Computed values

r2SCAN+rVV10 predicts that COS adsorbed on Ir(111), with a quarter layer of O in fcc hollows (2×2) (coverage 0.98 per nm², reacted: split into CO (on Ir) and S (on Ir), 1 S-C bond opened) (remark: not checked against measurements; other products may be lower) has a reactive adsorption energy from the gas (negative if exothermic) of -3.32 eV.
scalar-relativistic ωB97M-V gives a two-atom system of uncharged Ti and Re in free space (lowest state found, referenced to the free atoms) (remark: not checked against measurements) an interaction energy (0.3 Å apart) of 9247.7 eV, an interaction energy (0.35 Å apart) of 6175.6 eV, an interaction energy (0.4 Å apart) of 4219.1 eV, an interaction energy (0.45 Å apart) of 2947.2 eV, an interaction energy (0.5 Å apart) of 2112.1 eV and an interaction energy (0.6 Å apart) of 1154.8 eV.
HSE06 ΔSCF predicts that an O atom (bonded to 1 H at 0.97 Å, 1 Al at 1.94 Å and 1 Ga at 1.95 Å; bonded to the added H; 0.8 Å into the amorphous InGaZnO4 from the interface) at a Ga vacancy with added 2 H (charge +1; 2.0 Å into the amorphous InGaZnO4 from the interface) in a stack of amorphous Al2O3 on an amorphous InGaZnO4 substrate (remark: atoms' shifts narrowly missed their lab check; one small model of the interface; includes a wider rearrangement of the stack; a lower structure may be missing) has a core-level O 1s binding-energy shift (relative to the same atom without the defect) of 1.70 eV.
transition-state theory on rev-vdW-DF2//r2SCAN+rVV10 predicts that the reaction [C6H13S]* + HfCp(NMe2)3 → NMe2* + [C6H13S]Hf(C5H5)(NMe2)2 (HfCp(NMe2)3 = (cyclopentadienyl)tris(dimethylamido)hafnium) at a full inhibitor layer of hexanethiol (bound by HexSH + OH* → C6H13S* + H2O; 4.2 per nm²) on OH-terminated amorphous HfO2 (6.7 OH nm⁻²) (1.19 nm² slab cell, gas phase at 10 Pa) (remark: not checked against measurements; a higher saddle may lie on the way; from a constrained structure, not a true saddle; in the adsorbed product the ligand only bridges to the surface; one patch of a glass that a learned potential made; other bonds change too; the separated products may be too high; with estimated vibrations) has a log10 of the net rate per site in s⁻¹, ignoring competing reactions (150 °C) of -37.0, a log10 of the net rate per site in s⁻¹, ignoring competing reactions (250 °C) of -31.3 and a log10 of the net rate per site in s⁻¹, ignoring competing reactions (350 °C) of -27.4.
rev-vdW-DF2 predicts that an ordered monolayer of the phosphonic acid C18H39O3P (R-PO(OH)2 → RPO3H* + ½ H2, R = octadecyl) on bare Mo(110) (4.77 molecules per nm², 1 per cell) (remark: this kind of calculation missed its lab check; such tilts were far too large) has a tilt of the tails from the surface normal of 33 degrees.
rev-vdW-DF2 gives XeF2 adsorbed on bare TiN(111), ending in Ti (coverage 1.08 per nm², reacted: split into Xe (on Ti) and 2 × F (on Ti), 2 Xe-F bonds opened) a shortest bond from adsorbate F to surface Ti of 2.14 Å.
RPBE//rev-vdW-DF2 predicts that the dissociation of adsorbed SiH2Cl2 into adsorbed SiH2Cl and Cl on Ni/Si-terminated NiSi(111) at a preadsorbed Si coverage of 2.6 nm⁻² (1.16 nm² of surface per periodic cell) (remark: the clean surface's value is doubtful) has an energy of the transition state less that on the clean surface, both relative to the gas of 0.47 eV.
HSE06 on r2SCAN+rVV10 geometries gives a 3-layer-thick WS2 nanosheet in AbA/BcB/CaC registry (sites labeled bottom to top, uppercase for anions, external vertical field D/ε0, upward taken as positive, frozen geometry, potential in the vacuum above minus that below, external linear potential removed) (remark: not checked against measurements) an electrostatic potential step at -2 V/nm of -3121.6 mV, an electrostatic potential step at 0 V/nm of -97.0 mV and an electrostatic potential step at 2 V/nm of 2927.3 mV.
ωB97M-V//ωB97X-D3(BJ) gives the electron-induced loss of a singly charged fluorine cation from gas-phase TiH2F2 leaving neutral TiH2F and 2 free electrons (remark: not checked against measurements; an electronic state is unsure) a thermochemical threshold energy at 0 K of 23.41 eV.
optB88-vdW//rev-vdW-DF2 predicts that MoO2(HCl)NCl adsorbed on the Mo/N-terminated (001) surface of β-Mo2N (remark: the same calculation in rev-vdW-DF2 missed its lab check; some starts fell apart, so it may be short-lived) has a formation energy (against Mo(s), HCl(g), NH3(g), H2O(g) and H2(g)) of -4.51 eV.
r2SCAN+rVV10 predicts that polar orthorhombic (Pca21) Hf0.5Zr0.5O2 with Te on 3.12% of the cation sites (stress-free, one quasi-random Zr16Hf15TeO64 cell, uniform polarization reversal with oxygen crossing the cation planes, through Pbcm) has a volume per cation site (at the transition state) of 32.94 Å³ and a calculated band gap (at the transition state) of 3.8 eV.
HSE06 on r2SCAN geometries gives an In atom (neighbours O at 2.13, 2.14, 2.18 and 2.20 Å; nearest metal Zn at 3.16 Å; 2.08 Å from the defect) with the most spin in its sphere at an O vacancy (charge +1; the missing O was bonded to 2 In and 2 Zn; nearest metals Zn at 2.0 Å, In at 2.1 Å, In at 2.4 Å, Zn at 2.8 Å and In at 3.4 Å) in a-In–Ga–Zn–O with cation ratio In:Ga:Zn = 2:1:3 (remark: a learned potential made the glass; it may ionize in a larger cell; this form is never the stable one in HSE06) a net s spin on the atom (in its PAW sphere) of 0.148 electrons, a net p spin on the atom (in its PAW sphere) of 0.056 electrons and a net d spin on the atom (in its PAW sphere) of 0.008 electrons.